According to PBEsol, zircon-type YAsO4 (I41/amd) has a PBEsol orientation-averaged coefficient of linear thermal expansion α at 300 K in the full quasiharmonic approximation of 3.9 ×10⁻⁶ K⁻¹ and a fraction of the positive contribution to thermal expansion canceled by modes with negative Grüneisen parameters at 300 K (PBEsol) of 21 %.